Calculated properties

Crystal, System, Method, R_Nb–Nb [Å], Shortest Nb–F distance [Å]
gaseous [(NbF5)2]⁺, "doublet, cation of: niobium pentafluoride dimer", ωB97X-D3(BJ), 3.453, 1.786